We ran ab initio molecular dynamics (r²SCAN, at a learned potential's melting point) on monoclinic intermetallic MgAu3Al5 (No. 15) (remark: with its light atoms made heavier) and found that its average atomic diffusion coefficient in the melt at the calculated melting point (AIMD) is 2.9 10⁻⁵ cm²/s.